Computed values

the RPA on a reaction (on r²SCAN's orbitals, with some energies from r²SCAN) gives orthorhombic ZrGeSi in Cmcm, no. 63 (reaction: uptake_O2) (remark: from its rivals) a RPA energy release (−ΔE) for the O₂ uptake reaction of 9.29 eV per molecule.